Relaxed structures from a DFT study of the reaction O-H* + ZnCl2 → O-ZnCl* + HCl (first ligand exchange) on hydroxylated monoclinic HfO2(-111), with 2.3 terminal OH and 2.3 bridging OH per nm²

They can include metastable forms, forms that only their symmetry keeps from distorting, and reference structures, such as a clean host or a free molecule. Many lattices were held, and may come from another functional. Learned potentials proposed many of the starting structures, and made any amorphous part.

A slab (2 Cl, 12 H, 36 Hf, 78 O and 1 Zn atoms), relaxed in r2SCAN+rVV10 with the first 45 atoms held:
129
Lattice="11.8704 0 0 -4.9449 11.0328 0 0 0 27.5" pbc="T T F"
H 5.751 0.775 6.004
H 0.148 4.439 6
H 6.411 8.122 6.001
O 6.536 0.742 6.556
O 0.933 4.409 6.553
O 7.196 8.091 6.554
H 7.313 2.317 6.789
H 1.708 5.995 6.787
H -3.897 9.674 6.787
O 7.827 3.063 7.194
O 2.221 6.74 7.193
O -3.384 10.418 7.194
O 10.59 0.437 7.717
O 4.985 4.115 7.717
O -0.62 7.793 7.717
O 4.18 0.523 7.891
O -1.425 4.201 7.891
O 4.84 7.878 7.891
O 1.743 1.992 8.309
Hf 9.5 2.307 8.263
O 8.008 5.67 8.308
Hf 3.895 5.984 8.263
O 2.403 9.348 8.307
Hf -1.71 9.662 8.263
Hf 6.26 0.164 8.485
O 8.253 0.694 8.528
Hf 3.756 2.563 8.468
Hf 0.655 3.841 8.484
O 2.648 4.372 8.528
Hf -1.849 6.241 8.467
Hf 6.92 7.519 8.484
O -2.957 8.05 8.527
Hf 4.416 9.918 8.467
Hf 0.508 0.409 8.787
Hf 6.774 4.087 8.787
Hf 1.168 7.764 8.787
O 5.817 2.116 9.188
O 0.213 5.793 9.187
O 6.478 9.47 9.187
O -0.556 2.245 9.378
O 5.71 5.923 9.378
O 0.104 9.6 9.378
O 8.502 3.201 9.728
O 2.897 6.879 9.728
O -2.708 10.556 9.728
O 3.705 2.773 10.431
O -1.905 6.456 10.432
O 4.368 10.135 10.442
O 6.622 0.146 10.795
O 1.009 3.827 10.773
O 7.27 7.527 10.79
O 0.207 0.291 10.946
O 6.471 3.982 10.941
O 0.863 7.655 10.936
Hf 5.499 1.978 11.29
Hf -0.114 5.655 11.287
Hf 6.139 9.345 11.314
Hf -0.265 2.279 11.537
Hf 0.392 9.638 11.538
O 4.221 0.415 11.59
O -1.384 4.092 11.587
Hf 5.992 5.976 11.56
O 4.873 7.768 11.585
O 9.635 1.675 11.699
Hf 8.511 3.496 11.741
O 4.028 5.361 11.699
O -1.596 9.042 11.677
Hf -2.698 10.853 11.749
Hf 2.905 7.169 11.754
Hf 8.379 0.104 12.012
Hf 2.754 3.795 11.974
Hf -2.855 7.477 11.979
O 1.777 1.797 12.338
O 8.028 5.493 12.321
O 2.424 9.143 12.355
O 7.244 1.953 12.498
O 1.627 5.623 12.489
O -3.986 9.301 12.557
O 4.545 2.999 12.831
O -1.069 6.681 12.836
O 5.203 10.286 12.909
O -0.25 2.588 13.549
O 6.024 6.335 13.602
O 0.367 9.905 13.562
O 8.8 3.568 13.883
O 3.196 7.166 13.924
O -2.379 10.889 13.906
O 2.432 3.66 14.069
O -3.178 7.352 14.098
O 3.069 11.031 14.091
Hf 1.467 1.698 14.489
Hf 7.759 5.367 14.46
Hf 2.115 9.04 14.489
O 5.592 1.402 14.723
O -0.002 5.087 14.709
Hf 7.588 1.954 14.771
Hf 4.487 3.206 14.792
Hf 1.981 5.601 14.791
Hf -1.102 6.889 14.798
Hf -3.563 9.312 14.769
O 0.248 0.104 14.863
Hf 5.122 10.635 14.918
Hf -1.256 3.496 15.01
O 6.505 3.779 14.964
O 0.896 7.453 14.991
Hf -0.584 10.848 15.036
Hf 4.943 7.116 15.13
O 6.307 8.768 15.161
O 9.651 1.638 15.3
O 4.067 5.217 15.385
O -1.555 8.928 15.391
O 3.895 9.008 15.456
O 3.261 1.663 15.564
O -2.323 5.336 15.554
O 0.411 2.722 16.068
O 6.772 6.278 16.065
O 1.079 10.082 16.084
H 0.93 3.455 16.497
H 1.607 10.836 16.473
O 7.333 1.338 16.692
O 1.697 5.023 16.715
H 6.606 5.749 16.853
O -3.697 9.121 16.89
H 8.121 1.208 17.232
H 2.461 5.039 17.3
Zn 6.321 8.829 17.276
H -2.91 8.924 17.402
Cl 5.393 10.847 17.603
Cl 4.782 7.298 17.852

A slab (2 Cl, 12 H, 36 Hf, 78 O and 1 Zn atoms), relaxed in r2SCAN+rVV10 with the first 45 atoms held:
129
Lattice="11.8704 0 0 -4.9449 11.0328 0 0 0 27.5" pbc="T T F"
H 5.751 0.775 6.004
H 0.148 4.439 6
H 6.411 8.122 6.001
O 6.536 0.742 6.556
O 0.933 4.409 6.553
O 7.196 8.091 6.554
H 7.313 2.317 6.789
H 1.708 5.995 6.787
H -3.897 9.674 6.787
O 7.827 3.063 7.194
O 2.221 6.74 7.193
O -3.384 10.418 7.194
O 10.59 0.437 7.717
O 4.985 4.115 7.717
O -0.62 7.793 7.717
O 4.18 0.523 7.891
O -1.425 4.201 7.891
O 4.84 7.878 7.891
O 1.743 1.992 8.309
Hf 9.5 2.307 8.263
O 8.008 5.67 8.308
Hf 3.895 5.984 8.263
O 2.403 9.348 8.307
Hf -1.71 9.662 8.263
Hf 6.26 0.164 8.485
O 8.253 0.694 8.528
Hf 3.756 2.563 8.468
Hf 0.655 3.841 8.484
O 2.648 4.372 8.528
Hf -1.849 6.241 8.467
Hf 6.92 7.519 8.484
O -2.957 8.05 8.527
Hf 4.416 9.918 8.467
Hf 0.508 0.409 8.787
Hf 6.774 4.087 8.787
Hf 1.168 7.764 8.787
O 5.817 2.116 9.188
O 0.213 5.793 9.187
O 6.478 9.47 9.187
O -0.556 2.245 9.378
O 5.71 5.923 9.378
O 0.104 9.6 9.378
O 8.502 3.201 9.728
O 2.897 6.879 9.728
O -2.708 10.556 9.728
O 3.705 2.781 10.433
O -1.905 6.462 10.437
O 4.367 10.13 10.437
O 6.622 0.151 10.785
O 1.007 3.831 10.778
O 7.271 7.506 10.786
O 0.204 0.298 10.941
O 6.473 3.985 10.939
O 0.863 7.652 10.938
Hf 5.492 1.979 11.291
Hf -0.119 5.66 11.291
Hf 6.156 9.332 11.297
Hf -0.264 2.281 11.536
Hf 0.394 9.641 11.536
O 4.22 0.416 11.583
O -1.386 4.091 11.596
Hf 5.992 5.971 11.564
O 4.879 7.765 11.6
O 9.633 1.678 11.701
Hf 8.509 3.496 11.737
O 4.023 5.361 11.693
O -1.58 9.04 11.69
Hf 2.903 7.167 11.75
Hf -2.702 10.842 11.753
Hf 8.368 0.109 11.992
Hf 2.754 3.798 11.979
Hf -2.856 7.488 12
O 1.779 1.797 12.335
O 8.029 5.488 12.338
O 2.432 9.14 12.346
O 7.238 1.958 12.496
O 1.626 5.624 12.503
O -3.977 9.3 12.503
O 4.551 3.006 12.842
O -1.073 6.67 12.85
O 5.204 10.293 12.877
O 0.415 9.967 13.549
O -0.235 2.592 13.555
O 6.001 6.283 13.615
O 8.794 3.556 13.888
O 3.2 7.177 13.924
O -2.381 10.914 13.918
O 8.025 0.003 14.07
O 2.436 3.657 14.078
O -3.193 7.341 14.122
Hf 1.486 1.683 14.474
Hf 7.766 5.37 14.458
Hf 2.107 9.049 14.486
O 5.601 1.419 14.748
O 0.004 5.059 14.746
Hf 7.593 1.944 14.777
Hf 4.495 3.212 14.806
Hf 1.976 5.588 14.811
Hf -1.103 6.891 14.812
Hf 5.146 10.592 14.84
O 0.239 0.115 14.872
Hf -3.539 9.315 14.879
Hf -1.271 3.486 14.997
O 6.517 3.794 15.018
O 0.916 7.436 14.993
O 6.281 8.724 15.044
Hf -0.582 10.843 15.04
Hf 4.916 7.144 15.099
O 9.666 1.607 15.306
O -1.442 8.912 15.258
O 4.065 5.235 15.427
O 3.884 9.047 15.478
O 3.264 1.678 15.574
O -2.332 5.319 15.557
O 0.347 2.633 16.141
O 6.763 6.302 16.141
O 1.092 10.083 16.083
H 1.623 10.829 16.48
H 0.876 3.375 16.552
O 7.361 1.331 16.705
O 1.689 4.93 16.719
H 6.496 5.626 16.778
O -3.566 9.137 16.81
H -0.41 1.161 17.165
H 8.16 1.239 17.236
Zn 6.787 8.248 17.187
H 2.461 4.929 17.293
Cl 10.747 0.206 17.733
Cl 4.846 7.547 17.917

A slab (2 Cl, 12 H, 36 Hf, 78 O and 1 Zn atoms), relaxed in r2SCAN+rVV10 with the first 45 atoms held:
129
Lattice="11.8704 0 0 -4.9449 11.0328 0 0 0 27.5" pbc="T T F"
H 5.751 0.775 6.004
H 0.148 4.439 6
H 6.411 8.122 6.001
O 6.536 0.742 6.556
O 0.933 4.409 6.553
O 7.196 8.091 6.554
H 7.313 2.317 6.789
H 1.708 5.995 6.787
H -3.897 9.674 6.787
O 7.827 3.063 7.194
O 2.221 6.74 7.193
O -3.384 10.418 7.194
O 10.59 0.437 7.717
O 4.985 4.115 7.717
O -0.62 7.793 7.717
O 4.18 0.523 7.891
O -1.425 4.201 7.891
O 4.84 7.878 7.891
O 1.743 1.992 8.309
Hf 9.5 2.307 8.263
O 8.008 5.67 8.308
Hf 3.895 5.984 8.263
O 2.403 9.348 8.307
Hf -1.71 9.662 8.263
Hf 6.26 0.164 8.485
O 8.253 0.694 8.528
Hf 3.756 2.563 8.468
Hf 0.655 3.841 8.484
O 2.648 4.372 8.528
Hf -1.849 6.241 8.467
Hf 6.92 7.519 8.484
O -2.957 8.05 8.527
Hf 4.416 9.918 8.467
Hf 0.508 0.409 8.787
Hf 6.774 4.087 8.787
Hf 1.168 7.764 8.787
O 5.817 2.115 9.188
O 0.213 5.793 9.187
O 6.478 9.47 9.187
O -0.555 2.245 9.378
O 5.71 5.923 9.378
O 0.105 9.6 9.378
O 8.502 3.201 9.728
O 2.897 6.879 9.728
O -2.708 10.556 9.728
O 3.698 2.772 10.431
O -1.906 6.45 10.438
O 4.366 10.124 10.435
O 6.607 0.147 10.784
O 1.005 3.826 10.782
O 7.284 7.516 10.797
O 0.212 0.291 10.943
O 6.471 3.979 10.935
O 0.86 7.66 10.942
Hf 5.491 1.981 11.288
Hf -0.116 5.658 11.3
Hf 6.151 9.333 11.289
Hf -0.267 2.277 11.537
Hf 5.997 5.963 11.536
O 4.219 0.415 11.6
O -1.38 4.082 11.609
O 4.883 7.773 11.593
Hf 0.385 9.64 11.578
O 9.628 1.671 11.669
Hf 8.512 3.481 11.748
O 4.024 5.37 11.681
Hf 2.899 7.18 11.748
O -1.595 9.034 11.7
Hf -2.687 10.855 11.749
Hf 8.354 0.116 11.979
Hf 2.753 3.81 11.978
Hf -2.834 7.45 12.006
O 1.775 1.797 12.345
O 8.036 5.463 12.349
O 2.422 9.163 12.344
O 7.23 1.941 12.491
O 1.631 5.638 12.485
O -3.976 9.307 12.547
O 4.545 3.012 12.829
O -1.073 6.643 12.864
O 5.214 10.339 12.851
O -0.278 2.523 13.569
O 6.014 6.276 13.56
O 0.366 9.924 13.608
O 8.804 3.482 13.892
O 3.208 7.221 13.906
O -2.389 10.897 13.94
O 2.407 3.685 14.066
O -3.18 7.325 14.121
O 3.099 11.026 14.074
Hf 1.479 1.699 14.487
Hf 7.734 5.337 14.48
Hf 2.11 9.047 14.489
Hf -3.62 9.312 14.716
O 5.602 1.411 14.759
Hf 7.595 1.923 14.807
Hf 4.494 3.252 14.787
O -0.002 5.045 14.768
Hf 2.003 5.624 14.808
O 6.282 8.768 14.849
Hf 5.144 10.575 14.809
Hf -1.104 6.822 14.867
O 0.894 7.445 14.93
O 0.252 0.096 15.004
Hf -1.268 3.448 15.03
O 6.516 3.772 14.97
Hf 4.995 7.151 15.027
Hf -0.59 10.914 15.144
O 4.095 5.252 15.316
O 9.677 1.56 15.418
O -1.562 8.906 15.365
O 3.261 1.744 15.504
O 9.499 5.252 15.522
O 3.928 9.022 15.552
O 0.434 2.707 16.1
O 6.678 6.35 16.097
O 1.142 10.052 16.066
H 0.972 3.407 16.524
H 7.231 7.018 16.538
H 1.63 10.762 16.552
O 7.326 1.365 16.737
O 1.86 5.261 16.765
O -3.702 8.829 16.83
H 8.103 1.365 17.303
H 1.126 5.617 17.28
Zn -1.791 8.834 17.369
H 7.48 9.214 17.38
Cl -0.91 6.848 17.718
Cl -1.222 10.925 17.798

A slab (2 Cl, 12 H, 36 Hf, 78 O and 1 Zn atoms), relaxed in r2SCAN+rVV10 with the first 45 atoms held:
129
Lattice="11.8704 0 0 -4.9449 11.0328 0 0 0 27.5" pbc="T T F"
H 5.751 0.775 6.004
H 0.148 4.439 6
H 6.411 8.122 6.001
O 6.536 0.742 6.556
O 0.933 4.409 6.553
O 7.196 8.091 6.554
H 7.313 2.317 6.789
H 1.708 5.995 6.787
H -3.897 9.674 6.787
O 7.827 3.063 7.194
O 2.221 6.74 7.193
O -3.384 10.418 7.194
O 10.59 0.437 7.717
O 4.985 4.115 7.717
O -0.62 7.793 7.717
O 4.18 0.523 7.891
O -1.425 4.201 7.891
O 4.84 7.878 7.891
O 1.743 1.992 8.309
Hf 9.5 2.307 8.263
O 8.008 5.67 8.308
Hf 3.895 5.984 8.263
O 2.403 9.348 8.307
Hf -1.71 9.662 8.263
Hf 6.26 0.164 8.485
O 8.253 0.694 8.528
Hf 3.756 2.563 8.468
Hf 0.655 3.841 8.484
O 2.648 4.372 8.528
Hf -1.849 6.241 8.467
Hf 6.92 7.519 8.484
O -2.957 8.05 8.527
Hf 4.416 9.918 8.467
Hf 0.508 0.409 8.787
Hf 6.774 4.087 8.787
Hf 1.168 7.764 8.787
O 5.817 2.115 9.188
O 0.213 5.793 9.187
O 6.478 9.47 9.187
O -0.555 2.245 9.378
O 5.71 5.923 9.378
O 0.105 9.6 9.378
O 8.502 3.201 9.728
O 2.897 6.879 9.728
O -2.708 10.556 9.728
O 3.705 2.773 10.431
O -1.905 6.456 10.432
O 4.369 10.136 10.442
O 6.622 0.146 10.795
O 1.008 3.828 10.773
O 7.27 7.527 10.791
O 0.207 0.291 10.947
O 6.47 3.982 10.941
O 0.863 7.655 10.936
Hf 5.499 1.978 11.29
Hf -0.114 5.655 11.287
Hf 6.139 9.345 11.314
Hf -0.265 2.28 11.537
Hf 0.392 9.638 11.537
O 4.221 0.414 11.59
O -1.384 4.092 11.589
Hf 5.992 5.976 11.56
O 4.873 7.768 11.585
O 9.635 1.675 11.7
Hf 8.511 3.496 11.741
O 4.028 5.362 11.7
O -1.597 9.042 11.676
Hf -2.698 10.853 11.749
Hf 2.905 7.169 11.754
Hf 8.378 0.104 12.012
Hf 2.754 3.796 11.975
Hf -2.855 7.476 11.979
O 1.776 1.798 12.337
O 8.027 5.492 12.322
O 2.424 9.143 12.355
O 7.243 1.953 12.498
O 1.627 5.623 12.489
O -3.986 9.3 12.557
O 4.544 2.998 12.831
O -1.069 6.681 12.838
O 5.203 10.286 12.909
O -0.251 2.587 13.549
O 6.024 6.336 13.602
O 0.366 9.903 13.562
O 8.799 3.567 13.884
O 3.194 7.167 13.924
O -2.38 10.89 13.906
O 2.43 3.66 14.069
O -3.178 7.352 14.098
O 3.069 11.03 14.092
Hf 1.467 1.698 14.488
Hf 7.758 5.366 14.461
Hf 2.114 9.039 14.489
O 5.591 1.401 14.724
O -0.003 5.086 14.713
Hf 7.587 1.953 14.773
Hf 4.486 3.205 14.792
Hf 1.98 5.601 14.792
Hf -1.103 6.889 14.8
Hf -3.565 9.311 14.77
O 0.247 0.104 14.864
Hf 5.122 10.635 14.919
Hf -1.257 3.495 15.01
O 6.504 3.778 14.964
O 0.895 7.453 14.994
Hf -0.585 10.847 15.035
Hf 4.942 7.115 15.13
O 6.305 8.767 15.162
O 9.651 1.637 15.302
O 4.066 5.215 15.383
O -1.558 8.929 15.394
O 3.894 9.009 15.457
O 3.26 1.663 15.564
O -2.324 5.336 15.554
O 0.411 2.72 16.07
O 6.769 6.276 16.065
O 1.077 10.081 16.084
H 0.929 3.453 16.497
H 1.606 10.833 16.476
O 7.332 1.337 16.694
O 1.698 5.027 16.717
H 6.608 5.753 16.857
O -3.704 9.114 16.89
H 8.119 1.205 17.234
H 2.463 5.044 17.301
Zn 6.315 8.829 17.28
H -2.917 8.944 17.411
Cl 5.394 10.849 17.605
Cl 4.775 7.298 17.851

A slab (2 Cl, 12 H, 36 Hf, 78 O and 1 Zn atoms), relaxed in r2SCAN+rVV10 with the first 45 atoms held:
129
Lattice="11.8704 0 0 -4.9449 11.0328 0 0 0 27.5" pbc="T T F"
H 5.751 0.775 6.004
H 0.148 4.439 6
H 6.411 8.122 6.001
O 6.536 0.742 6.556
O 0.933 4.409 6.553
O 7.196 8.091 6.554
H 7.313 2.317 6.789
H 1.708 5.995 6.787
H -3.897 9.674 6.787
O 7.827 3.063 7.194
O 2.221 6.74 7.193
O -3.384 10.418 7.194
O 10.59 0.437 7.717
O 4.985 4.115 7.717
O -0.62 7.793 7.717
O 4.18 0.523 7.891
O -1.425 4.201 7.891
O 4.84 7.878 7.891
O 1.743 1.992 8.309
Hf 9.5 2.307 8.263
O 8.008 5.67 8.308
Hf 3.895 5.984 8.263
O 2.403 9.348 8.307
Hf -1.71 9.662 8.263
Hf 6.26 0.164 8.485
O 8.253 0.694 8.528
Hf 3.756 2.563 8.468
Hf 0.655 3.841 8.484
O 2.648 4.372 8.528
Hf -1.849 6.241 8.467
Hf 6.92 7.519 8.484
O -2.957 8.05 8.527
Hf 4.416 9.918 8.467
Hf 0.508 0.409 8.787
Hf 6.774 4.087 8.787
Hf 1.168 7.764 8.787
O 5.817 2.115 9.188
O 0.213 5.793 9.187
O 6.478 9.47 9.187
O -0.555 2.245 9.378
O 5.71 5.923 9.378
O 0.105 9.6 9.378
O 8.502 3.201 9.728
O 2.897 6.879 9.728
O -2.708 10.556 9.728
O 3.697 2.761 10.434
O -1.907 6.453 10.438
O 4.363 10.12 10.434
O 6.605 0.152 10.784
O 1.004 3.825 10.784
O 7.281 7.505 10.791
O 0.207 0.294 10.937
O 6.474 3.975 10.939
O 0.862 7.661 10.939
Hf 5.489 1.979 11.292
Hf -0.12 5.662 11.3
Hf 6.158 9.331 11.296
Hf -0.271 2.277 11.534
Hf 6.001 5.959 11.539
O 4.219 0.416 11.629
O -1.383 4.086 11.609
O 4.888 7.769 11.612
Hf 0.387 9.641 11.575
O 9.621 1.679 11.662
O 4.021 5.364 11.668
Hf 2.904 7.17 11.739
O -1.583 9.036 11.695
Hf 8.511 3.49 11.752
Hf -2.699 10.841 11.75
Hf 8.36 0.119 11.973
Hf 2.751 3.807 11.977
Hf -2.84 7.464 12.008
O 2.432 9.154 12.332
O 1.767 1.787 12.351
O 8.039 5.469 12.358
O 7.229 1.939 12.512
O 1.631 5.641 12.485
O -3.966 9.303 12.515
O 4.553 3.019 12.834
O 5.211 10.365 12.839
O -1.064 6.66 12.861
O -0.295 2.522 13.566
O 5.997 6.221 13.566
O 0.402 9.93 13.61
O 8.795 3.491 13.899
O 3.194 7.22 13.903
O -2.405 10.872 13.953
O 2.398 3.686 14.055
O -3.166 7.329 14.118
O 3.092 11.002 14.073
Hf 1.45 1.695 14.484
Hf 7.721 5.341 14.502
Hf 2.146 9.027 14.454
O -0.012 5.05 14.744
O 6.266 8.749 14.719
O 5.597 1.397 14.767
Hf 7.593 1.906 14.797
Hf 4.492 3.261 14.79
Hf 1.995 5.613 14.806
Hf -3.627 9.277 14.823
Hf 5.158 10.563 14.803
Hf -1.124 6.819 14.857
O 0.24 0.092 14.995
Hf -1.278 3.453 15.031
O 6.524 3.753 15.021
Hf 5.008 7.15 15.028
O 0.905 7.454 15
Hf -0.65 10.942 15.074
O 4.082 5.25 15.313
O 9.657 1.564 15.415
O -1.469 8.891 15.388
O 3.245 1.757 15.48
O 9.499 5.261 15.545
O 3.934 9.013 15.554
O 0.424 2.715 16.089
O 6.676 6.386 16.084
O 1.117 9.963 16.14
H 0.974 3.421 16.499
H 7.197 7.117 16.51
H 1.606 10.754 16.558
O 7.305 1.164 16.695
O 1.845 5.16 16.748
O 7.957 8.692 16.729
Zn -0.296 8.888 17.096
H 8.083 1.14 17.261
H 1.11 5.506 17.269
H -3.234 8.765 17.406
Cl -1.251 10.85 17.705
Cl -0.724 6.859 17.755

A slab (2 Cl, 12 H, 36 Hf, 78 O and 1 Zn atoms), relaxed in r2SCAN+rVV10 with the first 45 atoms held:
129
Lattice="11.8704 0 0 -4.9449 11.0328 0 0 0 27.5" pbc="T T F"
H 5.751 0.775 6.004
H 0.148 4.439 6
H 6.411 8.122 6.001
O 6.536 0.742 6.556
O 0.933 4.409 6.553
O 7.196 8.091 6.554
H 7.313 2.317 6.789
H 1.708 5.995 6.787
H -3.897 9.674 6.787
O 7.827 3.063 7.194
O 2.221 6.74 7.193
O -3.384 10.418 7.194
O 10.59 0.437 7.717
O 4.985 4.115 7.717
O -0.62 7.793 7.717
O 4.18 0.523 7.891
O -1.425 4.201 7.891
O 4.84 7.878 7.891
O 1.743 1.992 8.309
Hf 9.5 2.307 8.263
O 8.008 5.67 8.308
Hf 3.895 5.984 8.263
O 2.403 9.348 8.307
Hf -1.71 9.662 8.263
Hf 6.26 0.164 8.485
O 8.253 0.694 8.528
Hf 3.756 2.563 8.468
Hf 0.655 3.841 8.484
O 2.648 4.372 8.528
Hf -1.849 6.241 8.467
Hf 6.92 7.519 8.484
O -2.957 8.05 8.527
Hf 4.416 9.918 8.467
Hf 0.508 0.409 8.787
Hf 6.774 4.087 8.787
Hf 1.168 7.764 8.787
O 5.817 2.116 9.188
O 0.213 5.793 9.187
O 6.478 9.47 9.187
O -0.556 2.245 9.378
O 5.71 5.923 9.378
O 0.104 9.6 9.378
O 8.502 3.201 9.728
O 2.897 6.879 9.728
O -2.708 10.556 9.728
O 3.698 2.765 10.43
O -1.907 6.452 10.44
O 4.365 10.12 10.435
O 6.607 0.145 10.783
O 1.002 3.83 10.78
O 7.284 7.516 10.8
O 0.21 0.289 10.942
O 6.473 3.979 10.934
O 0.86 7.66 10.943
Hf 5.493 1.979 11.287
Hf -0.121 5.662 11.305
Hf 6.153 9.333 11.289
Hf -0.268 2.278 11.536
Hf 5.998 5.962 11.536
O 4.219 0.415 11.605
O -1.383 4.084 11.608
O 4.885 7.772 11.6
Hf 0.383 9.639 11.579
O 9.626 1.671 11.667
Hf 8.512 3.482 11.749
O 4.023 5.37 11.671
Hf 2.901 7.18 11.747
O -1.596 9.036 11.699
Hf -2.688 10.857 11.751
Hf 8.354 0.115 11.979
Hf 2.754 3.808 11.965
Hf -2.831 7.45 12.014
O 1.77 1.799 12.341
O 2.421 9.16 12.347
O 8.034 5.465 12.353
O 7.229 1.94 12.491
O 1.631 5.638 12.489
O -3.975 9.307 12.548
O 4.554 3.02 12.823
O 5.212 10.34 12.849
O -1.072 6.649 12.873
O -0.284 2.526 13.564
O 5.998 6.25 13.566
O 0.364 9.92 13.609
O 8.795 3.482 13.895
O 3.209 7.208 13.902
O -2.393 10.905 13.941
O 2.421 3.689 14.042
O -3.185 7.323 14.129
O 3.094 11.024 14.073
Hf 1.467 1.708 14.492
Hf 7.734 5.336 14.484
Hf 2.105 9.044 14.49
O -0.005 5.045 14.749
Hf -3.622 9.315 14.716
O 5.592 1.418 14.751
Hf 7.59 1.923 14.803
Hf 4.492 3.256 14.78
Hf 1.983 5.611 14.787
O 6.278 8.767 14.844
Hf 5.14 10.575 14.806
Hf -1.105 6.822 14.891
O 0.246 0.096 15
Hf -1.268 3.443 15.037
O 6.508 3.776 14.982
Hf 4.993 7.153 15.023
O 0.904 7.437 14.951
Hf -0.597 10.917 15.141
O 9.667 1.556 15.413
O 4.068 5.273 15.389
O -1.568 8.915 15.357
O 3.259 1.759 15.501
O 9.499 5.247 15.528
O 3.923 9.018 15.552
O 0.419 2.705 16.084
O 6.675 6.355 16.1
O 1.138 10.058 16.061
H 0.942 3.462 16.481
H 7.228 7.029 16.534
H 1.626 10.769 16.547
O 7.317 1.368 16.735
O 1.736 4.947 16.691
O -3.709 8.841 16.829
H 8.096 1.364 17.297
H 2.516 4.907 17.252
Zn -1.796 8.832 17.373
H 7.479 9.239 17.377
Cl -0.868 6.878 17.679
Cl -1.236 10.937 17.784

A slab (1 Cl, 11 H, 36 Hf, 78 O and 1 Zn atoms), relaxed in r2SCAN+rVV10 with the first 45 atoms held:
127
Lattice="11.8704 0 0 -4.9449 11.0328 0 0 0 27.5" pbc="T T F"
H 5.751 0.775 6.004
H 0.148 4.439 6
H 6.411 8.122 6.001
O 6.536 0.742 6.556
O 0.933 4.409 6.553
O 7.196 8.091 6.554
H 7.313 2.317 6.789
H 1.708 5.995 6.787
H -3.897 9.674 6.787
O 7.827 3.063 7.194
O 2.221 6.74 7.193
O -3.384 10.418 7.194
O 10.59 0.437 7.717
O 4.985 4.115 7.717
O -0.62 7.793 7.717
O 4.18 0.523 7.891
O -1.425 4.201 7.891
O 4.84 7.878 7.891
O 1.743 1.992 8.309
Hf 9.5 2.307 8.263
O 8.008 5.67 8.308
Hf 3.895 5.984 8.263
O 2.403 9.348 8.307
Hf -1.71 9.662 8.263
Hf 6.26 0.164 8.485
O 8.253 0.694 8.528
Hf 3.756 2.563 8.468
Hf 0.655 3.841 8.484
O 2.648 4.372 8.528
Hf -1.849 6.241 8.467
Hf 6.92 7.519 8.484
O -2.957 8.05 8.527
Hf 4.416 9.918 8.467
Hf 0.508 0.409 8.787
Hf 6.774 4.087 8.787
Hf 1.168 7.764 8.787
O 5.817 2.115 9.188
O 0.213 5.793 9.187
O 6.478 9.47 9.187
O -0.555 2.245 9.378
O 5.71 5.923 9.378
O 0.105 9.6 9.378
O 8.502 3.201 9.728
O 2.897 6.879 9.728
O -2.708 10.556 9.728
O 3.698 2.764 10.434
O -1.905 6.446 10.436
O 4.363 10.128 10.436
O 6.612 0.148 10.786
O 1.004 3.83 10.782
O 7.275 7.514 10.784
O 0.206 0.296 10.939
O 6.47 3.974 10.937
O 0.865 7.653 10.938
Hf 5.492 1.978 11.294
Hf -0.114 5.657 11.294
Hf 6.149 9.335 11.293
Hf -0.271 2.28 11.546
Hf 5.996 5.958 11.534
Hf 0.391 9.63 11.544
O 4.224 0.411 11.616
O -1.382 4.091 11.613
O 4.883 7.769 11.599
O 9.626 1.68 11.684
O 4.02 5.361 11.678
O -1.593 9.039 11.677
Hf -2.699 10.855 11.748
Hf 8.511 3.496 11.755
Hf 2.907 7.173 11.757
Hf 8.36 0.114 11.989
Hf 2.752 3.796 11.982
Hf -2.851 7.468 11.988
O 1.761 1.799 12.349
O 8.027 5.477 12.346
O 2.431 9.151 12.352
O 7.24 1.948 12.501
O 1.629 5.627 12.505
O -3.978 9.308 12.521
O 4.54 3.005 12.837
O -1.062 6.684 12.845
O 5.209 10.346 12.854
O -0.285 2.542 13.577
O 5.988 6.246 13.558
O 0.381 9.876 13.572
O 8.801 3.533 13.924
O 3.197 7.204 13.923
O -2.412 10.889 13.909
O 2.416 3.654 14.076
O -3.182 7.347 14.09
O 3.085 11.007 14.084
Hf 1.463 1.697 14.508
Hf 7.701 5.365 14.509
Hf 2.134 9.033 14.511
O 5.59 1.386 14.713
O -0.029 5.075 14.737
Hf 7.589 1.926 14.792
Hf 4.484 3.206 14.802
Hf 1.983 5.607 14.796
Hf -1.114 6.89 14.812
O 6.279 8.761 14.81
Hf -3.613 9.307 14.76
Hf 5.15 10.567 14.82
O 0.244 0.102 14.991
Hf -1.268 3.474 15.042
O 6.494 3.752 14.962
O 0.897 7.449 15.003
Hf -0.593 10.829 15.026
Hf 5.028 7.13 15.056
O 9.658 1.568 15.396
O 4.042 5.236 15.383
O -1.561 8.936 15.391
O 3.261 1.656 15.566
O -2.37 5.366 15.589
O 3.928 9.013 15.573
O 0.414 2.72 16.089
O 6.646 6.322 16.053
O 1.076 10.075 16.088
H 0.927 3.477 16.494
H 1.589 10.827 16.495
O 7.28 1.349 16.716
O 1.686 4.998 16.712
O -3.802 8.859 16.827
H 8.036 1.345 17.31
H 2.452 4.96 17.293
H -3.004 9.101 17.314
Zn 7.77 6.982 17.38
Cl 8.783 6.386 19.13
